Simulation summary

a (0 1 0)-oriented Hg₂Zn₂S₃Se surface (Cm, monoclinic) (6.0 Å thick film) was studied in r2SCAN meta-GGA, where its electron affinity equals 4.07 eV.
Within HSE06 hybrid DFT, a (0 1 0) slab of barium copper hafnium selenide BaCu₂HfSe₄ (I222, orthorhombic) (11.5 Å thick film) is found to have an electron affinity of 3.74 eV.
Within r2SCAN meta-GGA, a (112̄0) slab of gallium aluminum phosphide Ga₄AlP₅ (R3m, rhombohedral) (7.7 Å thick film) is found to have an electron affinity of 4.14 eV.
Within DFT-LDA, the (110) surface of K2Li2SnTe4 (Fmm2) (8.6 Å film) is found to have an electron affinity of 4.27 eV.
Within r2SCAN meta-GGA, a (0 1 0) slab of indium mercury selenide In₄HgSe₃ (Pmn2₁, orthorhombic) (8.0 Å thick film) is found to have an electron affinity of 3.65 eV.
Within rev-vdW-DF2, a sheet of Hf3Ti2S2Se8 (C2/m) (1 layer) is found to have an electron affinity of 5.54 eV.
A (1 0 0) slab of silver zinc gallium oxide AgZn₂GaO₄ (I4̄2m, tetragonal) (4.8 Å thick film) was studied in DFT (PBEsol), where its electron affinity equals 5.61 eV.
Within HSE06 hybrid DFT, a (0 0 1) slab of titanium selenide TiSe₂ (Fd3̄m, cubic) (12.6 Å thick film) is found to have an electron affinity of 5.48 eV.
A (0 1 0) slab of scandium platinum selenide Sc₆PtSe₅ (C2/m, monoclinic) (5.7 Å thick film) was studied in HSE06 hybrid DFT, where its electron affinity equals 2.79 eV.
Within rev-vdW-DF2, a 2D sheet of indium bromide InBr₃ (C2/m, monoclinic) (1 ML) is found to have an electron affinity of 4.62 eV.
Within HSE06 hybrid DFT, the (100) surface of InAlS2 (C2) (20.0 Å film) is found to have an electron affinity of 3.21 eV.
Within HSEsol, a (112̄0)-oriented HgGa₄Sb₄Te surface (R3m, rhombohedral) (8.7 Å thick film) is found to have an electron affinity of 3.92 eV.
Within DFT (PBEsol), a (1 0 0) slab of sodium magnesium tin selenide Na₂MgSnSe₄ (I4̄, tetragonal) (10.3 Å thick film) is found to have an electron affinity of 4.11 eV.
A (112̄0) slab of yttrium gallium nitride YGaN₂ (P3m1, trigonal) (3.5 Å thick film) was studied in TM, where its electron affinity equals 2.16 eV.
a (112̄0)-oriented Mg₂Cd₂Se₃Te surface (R3m, rhombohedral) (4.3 Å thick film) was studied in HSE06 hybrid DFT, where its electron affinity equals 3.20 eV.
A sheet of Hf5S6Se4 (C2/m) (2 layers) was studied in optB88-vdW, where its electron affinity equals 5.25 eV.